optB88-vdW//r2SCAN+rVV10 run on bare Cu(111), tricarbonyl(trimethylenemethane)ruthenium adsorbed on a full inhibitor layer of 1,3-dimethylimidazol-2-ylidene (bound by IMe → C5H7N2* + ½ H2; 3.4 per nm²), 1.48 nm² cell (remark: not checked against measurements) finished: molecular adsorption energy (negative if bound) = -0.61 eV
r2SCAN+rVV10 run on short-circuited IrAl(110)/wurtzite AlN(0001)/IrAl(110) capacitor, monodomain ferroelectric 8 cation layers thick, CsCl-type IrAl constrained to its in-plane lattice, abrupt interfaces (remark: the same calculation in HSE06 missed its lab check; the electrode is strained by up to 5.8%; sensitive to the k-mesh) finished: electron barrier (interface that the polarization points away from) = 3.07 eV, electron barrier (interface that the polarization points toward) = 3.11 eV, hole barrier (interface that the polarization points away from) = 1.86 eV, hole barrier (interface that the polarization points toward) = 1.82 eV
B3LYP-D4/C-PCM run on second transition state in the aqueous cleavage of the Si-H bond of Si(NH2)3-H (a cluster model of hydrogen-rich nitride or polysilazane) by OH⁻, 3 further explicit waters, etchant at 1 mol/L, associative path; at this point: Si-H breaks finished: Si-H distance (bond to the leaving group) = 2.307 Å, magnitude of the imaginary frequency = 358 cm-1
r2SCAN+rVV10 on rescaled rev-vdW-DF2 geometries run on Rh(111) with one top-layer Rh atom replaced by Si (remark: the same calculation in rev-vdW-DF2 missed its lab check on pure metals; the slab may have a lower magnetic state) finished: substitution energy (Si taken from solid Si, Rh returned to solid Rh) = -1.93 eV, segregation energy (from the like site 4.3 Å deep, negative if this site is favored) = -0.69 eV
LAK run on H_i in a supercell of m-HfO2(010) between TiN(001) electrode slabs with an added 7.5 O per nm², inside the monoclinic HfO2 film, 6.6 Å off the outer plane of electrode atoms at interface no. 1, 9.4×10¹³ defects per square centimeter (remark: one site in one model; only one void was searched; not checked against measurements) finished: formation energy at the electrode's Fermi level (against H2 molecules) = 0.95 eV
PBEsol ΔSCF on r2SCAN+rVV10 geometries run on bare m-HfO2(-111) surface, C atom (bonded to 3 H and C) of intact adsorbed EtSH, coverage = 0.76/nm2 (remark: its lab check passed, but had no case like this; at best metastable, as a reacted form is lower) finished: core-level C 1s binding energy (from the vacuum level of the adsorbate-free surface, calibrated to one measured line) = 290.18 eV
optB88-vdW//rev-vdW-DF2 run on CH2CCHC on Ru(10-11) (remark: the same calculation in rev-vdW-DF2 missed its lab check) finished: formation energy (against CH4(g) and H2(g)) = 3.14 eV
DD-r2SCAN run on wurtzite aluminum nitride, Al_N defect, lowest-energy configuration for each charge state (remark: not checked against measurements) finished: relaxation volume (charge -1, Fermi level at the valence band top) = 22.0 Å³, relaxation volume (charge -1, Fermi level at the conduction band bottom) = 15.0 Å³, slope of the formation energy with tensile biaxial strain in the (001) plane (charge -1, Fermi level at the valence band top) = -522 meV/%, slope of the formation energy with tensile strain under uniaxial stress along [100] (charge -1, Fermi level at the valence band top, minimum over orientations) = -211 meV/%, slope of the formation energy with tensile strain under uniaxial stress along [100] (charge -1, Fermi level at the valence band top, maximum over orientations) = -135 meV/%
optB88-vdW//r2SCAN+rVV10 run on model SiOCH: methylated a-SiO2, 2.8 Si-CH3 nm⁻², 1.4 OH nm⁻², bis(ethylcyclopentadienyl)ruthenium adsorbed on a full inhibitor layer of HCOOH (bound by HCOOH + OH* → CHO2* + H2O; 1.4 per nm²), less one molecule per cell,, 1.45 nm² supercell (remark: not checked against measurements; one patch of a glass that a learned potential made; the slab may have a lower form) finished: molecular adsorption energy (negative if bound) = -0.88 eV
PBEsol run on S substituting for Mo at the coincidence interface of tetragonal MoSi2(110) with N-terminated TiN(111), one solute atom per 0.71 nm², matched at 4:9 surface cells, rotated by 0.1°, TiN strained by 0.9% and 0.6% (remark: the same calculation in r2SCAN missed its lab check; an idealized interface, with no sites tried inside the TiN; the fracture surfaces are metastable; a lower, rearranged form isn't counted) finished: Rice-Wang change in the work of separation per solute atom (negative if embrittling) (solute on the MoSi2 fracture surface) = -3.78 eV
r2SCAN run on 4H-silicon carbide, C_Si-O_C complex, 4H polytype, charge 0, on the Si site with 4 C at 1.88 to 1.89 Å and the C site with 4 Si at 1.88 to 1.90 Å, atom: O with 3 Si at 1.83 to 1.84 Å, part of the defect finished: Bader charge of O (ground state) = -1.67 e
B2GP-PLYP-D3(BJ)//ωB97X-D3(BJ) run on gas-phase dissociation SiH2(OEt)2 → SiH2(OEt) + OEt (remark: not checked against measurements; a structure keeps a stray imaginary mode) finished: bond dissociation energy at 0 K = 5.01 eV
r2SCAN run on amorphous InGaZnO4 of low density (4.75 g/cm³), Zn atom (bonded to 4 O; 3.13 Å from the defect) at an O vacancy holding one H (charge +1; as H on metal; the missing O was bonded to 1 In, 1 Ga and 2 Zn; nearest metals Zn at 1.7 Å, Zn at 1.9 Å, Ga at 2.2 Å, In at 2.5 Å and Zn at 3.1 Å) (remark: such values missed their lab check; a learned potential made the glass) finished: quadrupole coupling C_Q of ⁶⁷Zn = 31.9 MHz, field-gradient asymmetry η = 0.56
r2SCAN + T-matrix and Boltzmann transport run on cubic indium phosphide (#216), B_i defect, charge state +1, free-carrier scattering neglected, defect concentration 1 × 10²⁰ cm⁻³, T = 300 K, RTA (remark: this method missed its lab check on dopants that give free carriers; the defect's scattering is probably a little low) finished: phonon frequency (below which 50% of the heat is carried) = 0.89 THz, phonon mean free path (below which 50% of the heat is carried) = 500 nm
scalar-relativistic MP2 run on isolated neutral Bi–Bi atom pair, lowest-energy electronic solution found, vs. two non-interacting atoms (remark: not checked against measurements; lacks spin-orbit coupling, which matters here) finished: interaction energy (1.2 Å apart) = 193.9 eV, interaction energy (1.3 Å apart) = 126.5 eV, interaction energy (1.4 Å apart) = 83.11 eV, interaction energy (1.5 Å apart) = 54.74 eV, interaction energy (1.6 Å apart) = 35.88 eV, interaction energy (1.8 Å apart) = 14.51 eV
rev-vdW-DF2 run on adsorbed atomic Cl on Si-terminated, (112)-oriented tetragonal MoSi2 predosed with O to a coverage of 14.5 × 10¹⁴ atoms/cm², surface cell area 1.24 nm² (remark: this method missed its lab check on clean surfaces; the surface itself rearranges; the layer rearranges into a higher form than its reference, and a lower one may exist; the layer has a lower arrangement that the search missed; may include a further rebuilding of the surface) finished: adsorption energy (negative if bound) = -3.34 eV, change in adsorption energy from the clean surface (positive if weaker) = 0.44 eV
r2SCAN+rVV10//rev-vdW-DF2 run on CH3NH2* → CH3NH* + H* on W(110) (remark: the same calculation in rev-vdW-DF2 missed its lab check) finished: activation barrier from the adsorbed reactant = 0.85 eV, energy of the transition state relative to the gas-phase reactant = -0.68 eV
r2SCAN-D4//ωB97X-D3(BJ) run on dissociative ionization of gaseous GeCl(OH) into Ge(OH) + Cl⁺ + 2 e⁻ by electron impact (remark: not checked against measurements) finished: thermochemical threshold energy at 0 K = 17.36 eV
PBE0-D3(BJ)//ωB97X-D3(BJ) run on process e⁻ + RhH(CO) → RhH⁻ + CO (DEA, gas phase) (remark: not checked against measurements) finished: thermochemical threshold energy at 0 K = 1.30 eV
r2SCAN run on ordered Hf0.5Zr0.5O2 (#7), Ga_Hf defect, spin magnetic moments of 0 and 1 μB in charge states -1 and -2, respectively (remark: one charge is never the lowest (negative U); one charge would lose its carrier to a band; from an extrapolated curve; such values missed their lab check) finished: relaxation energy (charge -2, from the geometry of charge -1) = 0.95 eV, Huang Rhys factor (charge -2, from the geometry of charge -1) = 30
transition-state theory on r2SCAN+rVV10 run on OH-terminated amorphous Al2O3 (7.2 OH nm⁻²), reaction O-H* + MoCp2H2 → O-MoH2(C5H5)* + CpH (MoCp2H2 = bis(cyclopentadienyl)dihydridomolybdenum) at a full inhibitor layer of aniline (bound by aniline + OH* → C6H6N* + H2O; 4.5 per nm²), surface cell area 1.11 nm², p = 10 Pa (remark: not checked against measurements; from a constrained structure, not a true saddle; one patch of a glass that a learned potential made; the final products' energy is unknown; the slab has a lower form; with estimated vibrations) finished: log10 of the net rate per site in s⁻¹, ignoring competing reactions (150 °C) = -87.3, log10 of the net rate per site in s⁻¹, ignoring competing reactions (250 °C) = -70.8, log10 of the net rate per site in s⁻¹, ignoring competing reactions (350 °C) = -59.5
ωB97M-V with measured sublimation enthalpies and rev-vdW-DF2's formation energy of the solid run on reaction Ta(N(CH3)2)5(g) + 3 Al(CH3)3(g) + 2 H2(g) → Al3Ta(s) + 5 CH3NCH2(g) + 9 CH4(g) (remark: this method missed its lab check) finished: reaction enthalpy at 298 K = -0.10 eV
CCSD(T)//ωB97X-D3(BJ) run on ion-pair production in the gas phase (e + BeF2 → BeF⁺ + F⁻ + e) (remark: not checked against measurements) finished: thermochemical threshold energy at 0 K = 12.93 eV
LAK on r2SCAN geometries run on amorphous In-Ga-O with In:Ga = 1:5, Ga atom (neighbours O at 1.81, 1.85, 1.90 and 2.00 Å; nearest metal Ga at 2.98 Å; 2.03 Å from the defect) at an O vacancy (charge +1; the missing O was bonded to 1 In and 2 Ga; nearest metals Ga at 1.8 Å, Ga at 2.0 Å, In at 2.1 Å, Ga at 3.6 Å and Ga at 3.6 Å) (remark: a learned potential made the glass; this form is never the stable one in HSE06) finished: net s spin on the atom (in its PAW sphere) = 0.002 electrons, net p spin on the atom (in its PAW sphere) = 0.005 electrons, net d spin on the atom (in its PAW sphere) = 0.005 electrons
r2SCAN run on amorphous phase of In-Ga-Zn-O with 2:1:1 cation stoichiometry, O atom (bonded to 3 Ga and 1 Zn; to 2 Ga and 1 Zn without the defect; 3.24 Å from the defect) at interstitial H (charge -1; as a hydroxyl; nearest metals Ga at 2.4 Å, Zn at 2.6 Å, Ga at 2.6 Å, Ga at 2.6 Å and In at 2.9 Å) (remark: such values missed their lab check; a learned potential made the glass; the structure isn't a minimum in HSE06; metals trap two of the electrons, and in HSE06 such forms are almost never as stable as charge +1; includes a lasting rearrangement of the glass) finished: quadrupole coupling C_Q of ¹⁷O = 4.70 MHz, field-gradient asymmetry η = 0.20
rev-vdW-DF2 run on elementary step SiIN(C(CH3)(NCH3))(CH3)* → SiN(C(CH3)(NCH3))(CH3)* + I* on the nickel-terminated (100) surface of δ-Ni2Si (lattice parameters b < a < c) finished: Si-I distance in the transition state (breaking bond) = 3.45 Å, magnitude of the transition state's imaginary frequency (rigid slab) = 8 cm-1, net Bader charge on the adsorbate in the transition state = 0.19 e, zero-point correction to the forward barrier = -0.01 eV
r2SCAN run on Si (Fd-3m) with Sn on 1.56% of the Si sites (7.7×10²⁰ cm⁻³), periodic array of neutral dopants, at the undoped r2SCAN lattice, no spin-orbit coupling (remark: not checked against measurements) finished: number of free carriers per dopant in the host's bands = 0.00
PBEsol on rescaled r2SCAN geometries (VASP) run on C (Fd-3m), B on C's site at the intrinsic stacking fault on (111), charge -1 (remark: not checked against measurements) finished: segregation energy (on the site nearest the fault plane, negative if bound) = -0.104 eV
r2SCAN run on amorphous phase of In-Ga-Zn-O with 1:1:4 cation stoichiometry, H atom (of a hydroxyl; nearest O at 1.010 and 1.62 Å; its O has Ga at 1.88 Å (which has 4 O), Zn at 2.05 Å (5 O), Zn at 2.24 Å (5 O)) at interstitial H (charge +1; as a hydroxyl; nearest metals Zn at 2.3 Å, Ga at 2.4 Å, Ga at 2.7 Å, Zn at 2.8 Å and Zn at 3.2 Å) (remark: such values missed their lab check, which had only other elements; a learned potential made the glass; includes a lasting rearrangement of the glass) finished: quadrupole coupling C_Q of ²H = 0.174 MHz, field-gradient asymmetry η = 0.10
r2SCAN-D4//ωB97X-D3(BJ) run on ion-pair production in the gas phase (e + TaHF4 → TaHF3⁺ + F⁻ + e) (remark: not checked against measurements) finished: thermochemical threshold energy at 0 K = 10.48 eV
r2SCAN run on amorphous phase of In-Ga-Zn-O with 3:1:2 cation stoichiometry, In atom (bonded to 5 O and 1 H; to 6 O without the defect; 2.00 Å from the defect) at an O vacancy holding one H (charge -1; as H on metal; the missing O was bonded to 3 In; nearest metals In at 1.5 Å, In at 2.2 Å, Ga at 2.5 Å, In at 2.7 Å and In at 3.5 Å) (remark: not checked against measurements; a learned potential made the glass; it may ionize in a larger cell; metals trap two of the electrons, and in HSE06 such forms are almost never as stable as charge +1; includes a lasting rearrangement of the glass; without the cell's charged background, about 0.2 eV higher per unit of positive charge; with the core hole its sign may differ) finished: initial-state In 1s binding-energy shift (relative to its element's mean in the defect-free film) = -0.19 eV, initial-state In 1s binding-energy shift (relative to the same atom without the defect) = 0.47 eV
r2SCAN ΔSCF on HSE06 geometries run on amorphous Al2O3 film on amorphous InGa3Zn2O8, O atom (bonded to 3 Al at 1.75 to 1.96 Å; 2.3 Å from the defect's centre; 5.4 Å into the amorphous Al2O3 from the interface) at an O vacancy (charge +2; 5.2 Å into the amorphous Al2O3 from the interface) in a stack (remark: atoms' shifts narrowly missed their lab check; one small model of the interface; includes this model's interface dipole) finished: core-level O 1s binding-energy shift (relative to the mean line inside the amorphous InGa3Zn2O8 without the defect) = 1.10 eV